Calculated properties

A free-standing 2D crystal of As2 F12 Mn1 in P-1 (layer number N = 1) was studied in r2SCAN+rVV10, where its maximum local spin moment equals 4.446 μB.
Gd2 Te3(100) in Pnma (thickness t = 11.9 Å) was studied in DFT-r2SCAN, where its ionisation energy equals 6.13 eV.
Within DFT-PBEsol, Ag1 Al3 in Pmmn is found to have an electronic density of states near the Fermi level (within about 0.2 eV) of 0.300 states/eV per atom.
A free-standing 2D crystal of Bi1 Sb5 Se1 Te8 in Cm (2 ML) was studied in PET-MAD-S 1.6+D3(BJ) (machine-learned potential), where its cleaving energy equals 0.34 J m⁻².
Within PBEsol+DMFT, the neutral manganese vacancy (8-fold site) in Fe1 Mn1 Si1 in P3m1 (36 atoms per supercell) (remark: not the ground state) is found to have a maximum dynamically screened moment of a d shell in the paramagnetic state of 2.549 μB and a largest instantaneous d-shell magnetic moment of 2.943 μB.
A free-standing 2D crystal of Br6 Cd1 Mn2 in P-31m (2 ML) was studied in r2SCAN+rVV10, where its CBM depth below vacuum equals 3.79 eV.
Nb1 Ta1 V1 W9 in Imm2 was studied in DFT-r2SCAN, where its formation enthalpy equals -0.07 eV/atom.
The (100) surface of La3B2N4 in Immm (5.4 Å film) was studied in HSEsol+SOC (remark: doubtful: the cells may differ in a second way, such as a distortion that only some of them made, so their differences needn't come from the stated change), where its work function Φ equals 3.14 eV.